DFT results

We ran MACE-MPA-0 (machine-learned potential) on GeSb2Se2Te2 (space group R-3m) and found that its lowest optical phonon at the zone centre (negative if imaginary) is 18.21 cm⁻¹.
When IrRhCoCu (space group P3m1) is calculated with GGA-PBEsol, the longitudinal speed of sound in a polycrystal is 5.408 km/s, the transverse speed of sound in a polycrystal is 2.837 km/s and the elastic Debye temperature is 405.4 K.
When the point defect Ti(Ta) in cubic TaNi3 (space group Pm-3n, No. 223) (site fraction 1/8) is calculated with r2SCAN+SOC, the density of states within about 0.4 eV of the Fermi level is 0.853 states/eV per atom.
We ran GGA-PBEsol on monoclinic Ag2SiTe3 (0 1 0) (space group P2_1/c, No. 14) (film 3.6 angstroms in thickness) and found that its surface energy is 0.29 J/m2.
When LaY5Sb3As3 (space group Cm) is calculated with GGA-PBEsol, the volume is 26.9 Å³/atom.
When the (110) surface of LaPt (space group Fm-3m) (8.4 Å film) is calculated with r²SCAN, the mean distance to the nearest neighbour is 2.864 Å, the distance between the film's outermost nuclei is 6.455 Å and the shortest distance between two atoms is 2.846 Å.
When the point defect Lu(Ag) (site 2 of 2) in 4H-Ag (space group P6_3/mmc, No. 194) (site fraction 1/36) is calculated with HSE (remark: doubtful), the density of states within about 0.4 eV of the Fermi level is 0.227 states/eV per atom.
We ran r2SCAN+D3(BJ) on an atomically thin sheet of trigonal Al2Si2P3Br3 (space group P31m, No. 157) (3 ML) and found that its theoretical band gap is 2.31 eV.
When tetragonal BeAg2SnS4 (1 0 0) (space group I-4, No. 82) (film 14.1 angstroms in thickness) is calculated with GGA-PBEsol, the theoretical band gap is 1.25 eV.
When the point defect V(Sn)^× (next to 6 Sn and 6 Ti) in hexagonal TiNbCSn (space group P-6m2, No. 187) (calculated in a cell of 32 atoms) is calculated with vdW-DF-cx, the density of states within about 0.4 eV of the Fermi level is 0.602 states/eV per atom.
We ran r²SCAN on a (11-20) film of NiSnBi (about 8 Å thick (on the ordered crystal's own axes), with In for the outermost Sn) and found that its density of states within about 0.2 eV of the Fermi level is 0.656 states/eV per atom.
We ran HSE on the (001) surface of Ti4C2O (space group C2/m) (13.9 Å film) and found that its density of states within about 0.2 eV of the Fermi level is 0.364 states/eV per atom.
We ran r²SCAN on S substituting for C (site 1 of 4) in Si2C (space group Cm) (1 in 12) and found that its density of states within about 0.4 eV of the Fermi level is 0.053 states/eV per atom.
We ran HSE on Bi substituting for Al in zinc-blende AlSb (1 in 27) and found that its theoretical widest gap near the Fermi level is 0.766 eV and its theoretical gap between filled and empty levels is 0.766 eV. Measurements on undoped AlSb (zincblende, F-43m) find a band gap of 1.6 eV (0 K).
When orthorhombic Ca2YAu3 (0 1 0) (space group Cmmm, No. 65) (film 22.8 angstroms in thickness) is calculated with r²SCAN, the surface energy is 0.71 J/m2.
When tetragonal Ba2AgZn3Sn4 (space group P-4m2, No. 115) is calculated with r2SCAN+SOC, the density of states within about 0.4 eV of the Fermi level is 0.313 states/eV per atom.
We ran r²SCAN on the (111) surface of Rb2NbCl6 (space group Fm-3m) (5.7 Å film) and found that its surface energy is 0.09 J/m2.
When the point defect Al(Ru)^× (next to 9 Al, 4 Cu and 1 Ru) in orthorhombic Ru3CuAl6 (space group Amm2, No. 38) (calculated in a cell of 30 atoms) is calculated with vdW-DF3-opt2, the density of states within about 0.4 eV of the Fermi level is 0.274 states/eV per atom.
When V6CoRh (space group Pm-3) is calculated with GGA-PBEsol, the volume is 12.6 Å³/atom.
We ran GGA-PBEsol on the point defect V(Al)^× (site 4 of 5) in monoclinic InAl5As5Sb (space group Cm, No. 8) (calculated in a cell of 36 atoms) (remark: doubtful) and found that its net spin moment of the cell is 0.154 μB and its largest spin moment on one atom is 0.027 μB.
When the point defect V(Se)^× (site 3 of 3) in monoclinic La6PtSe5 (space group C2/m, No. 12) (supercell size: 36 atoms, reference: pure elements) is calculated with HSE (remark: doubtful: it includes the strain energy of another functional's geometry), the formation energy is 4.98 eV.
We ran HISS on trigonal Cd3Hg3S5Te (space group P3m1, No. 156) and found that its theoretical widest gap near the Fermi level is 0.377 eV and its theoretical gap between filled and empty levels is 0.377 eV.
We ran r2SCAN+SOC on the point defect V(Zr)^× (site 4 of 4) in monoclinic Hf2Zr4TiN7 (space group Cm, No. 8) (supercell size: 42 atoms, reference: pure elements) (remark: doubtful: it includes the strain energy of another functional's geometry) and found that its formation energy is 2.44 eV.
We ran rigid-ion Morse (force field) on monoclinic Ba4SnGeO8 (space group Pm, No. 6) and found that its shear modulus (Hill average) is 18.97 GPa, its Young's modulus (Hill average) is 50.32 GPa, its highest zone-centre vibration of the computed cell is 849.5 cm⁻¹, its energy of mixing from Ba2GeO4 and Ba2SnO4 in the Ama2 structure is 4.811 meV/atom, its Poisson's ratio (Hill average) is 0.326 and its longitudinal speed of sound in a polycrystal is 3.688 km/s.